DFT results

[rVV10] chromium sulfide chloride (CrSCl), two-dimensional (2D) nanosheet, bilayer, 0° twist, Cl atop Cl: largest single-site spin moment (m_max) = 2.827 Bohr magnetons, bilayer E_bind per unit area = 0.310 J m⁻²
[mBEEF] Sc2BiSb [P3m1], 2 + 2 superlattice: density of electronic states g(E) within roughly 0.4 eV on either side of the Fermi level = 0.225 states/eV per atom
[rev-vdW-DF2] cadmium(II) bromide (CdBr2), two-dimensional (2D) nanosheet, bilayer, one layer rotated by 180°, Br directly above Br: ionization potential (IP) = 7.35 eV
[DFT (PBEsol)] Co2Al [Fd-3m]: density of electronic states g(E) within roughly 0.4 eV on either side of the Fermi level = 1.174 states/eV per atom, spin polarization P close to the Fermi level = -42.16 %, largest single-site spin moment (m_max) = 1.188 Bohr magnetons
[RPA@r2SCAN] ZrHfB4 [P6/mmm], superlattice, 1/1 stacking: formation energy from the elements = -1.05 eV atom⁻¹
[PET-MAD-S 1.6 (machine-learned potential)] W4BC [Pca21], superlattice, 2/2 stacking: B_0 = 307 GPa
[PET-OMat-S (machine-learned potential)] B2 AlPd: longitudinal sound speed in the polycrystalline material = 5.328 km/s, polycrystalline shear wave velocity = 2.579 km/s, Debye temperature from elastic constants = 353.5 K
[MACE-MPA-0 (machine-learned potential)] CoMnW4Ti2 [P21/m], superlattice, 2/2 stacking: formation energy from the elements = -0.08 eV atom⁻¹
[DFT (PBEsol)] NbWS4 [P-6m2]: density of electronic states g(E) within roughly 0.4 eV on either side of the Fermi level = 0.378 states/eV per atom
[hybrid DFT (HSE06)] CdTiGa2 [P4/mmm]: cell volume per atom = 16.8 Å3/atom
[GLLB-SC] MgBaSbH [P4/nmm]: direction-averaged hole mass m_h (harmonic mean) = 0.529 mₑ
[DFT (PBEsol)] Au3InSb2 [I4/mmm]: cell volume per atom = 22.5 Å3/atom